Computed values

| Compound | Space group | Method | Energy of formation [eV per atom] |
|---|---|---|---|
| Fe₂PtNi₉ | Cmmm, #65 | MACE-MPA-0 (machine-learned potential) | -0.1 |